First-principles data

GeBi2Sb2Se7 (space group P3m1), -0.5% biaxial strain in the (0001) plane | rVV10 | ε_zz (z normal to the (0001) plane) 0.499 %
ordered Sn0.25Si0.25Ge0.5 (space group P63mc), +1.6% biaxial strain in the (0001) plane | PBEsol | ε_zz (z normal to the (0001) plane) -0.608 %
La2NiZnS6 (space group R-3), +3% biaxial strain in the (0001) plane | PBE | ε_zz (z normal to the (0001) plane) -3.424 %
IrCo3 (space group P-6m2), +2% biaxial strain in the (0001) plane | PBEsol | ε_zz (z normal to the (0001) plane) -1.358 %
ordered In0.8Ga0.2Bi (space group R3m), +1.5% biaxial strain in the (0001) plane | PBE | ε_zz (z normal to the (0001) plane) -1.099 %
hexagonal Ge2Sb2Te5 (space group P-3m1), -2.4% biaxial strain in the (0001) plane | rVV10 | ε_zz (z normal to the (0001) plane) 2.387 %
γ-Ba4Ta2O9 (space group P63/m), +2.4% biaxial strain in the (0001) plane | PBEsol | ε_zz (z normal to the (0001) plane) -2.753 %
InGaPAs (space group R3m), -0.5% biaxial strain in the (0001) plane | PBEsol | ε_zz (z normal to the (0001) plane) 0.273 %
HfMo5CN5 (space group P3m1), -1.5% biaxial strain in the (0001) plane | PBE | ε_zz (z normal to the (0001) plane) 0.791 %
TiO2 (space group P3121), -2% biaxial strain in the (0001) plane | PBEsol | ε_zz (z normal to the (0001) plane) -1.605 %
HfPtSe3Te (space group P3m1), +1% biaxial strain in the (0001) plane | PBE+D3(BJ) | ε_zz (z normal to the (0001) plane) -0.879 %
MgTiNi2Bi2 (space group R3m), +2% biaxial strain in the (0001) plane | PBEsol | ε_zz (z normal to the (0001) plane) -1.408 %
Ti2Mo2C3Si (space group P63/mmc), -0.8% biaxial strain in the (0001) plane | PBE | ε_zz (z normal to the (0001) plane) 0.623 %
Sn2Si4C5Ge (space group P3m1), -2% biaxial strain in the (0001) plane | rev-vdW-DF2 | ε_zz (z normal to the (0001) plane) 0.280 %
Ca2MgZn3O6 (space group R3), -1% biaxial strain in the (0001) plane | PBE | ε_zz (z normal to the (0001) plane) 1.000 %
YSc2N3 (space group P-3m1), +1% biaxial strain in the (0001) plane | PBEsol | ε_zz (z normal to the (0001) plane) -0.478 %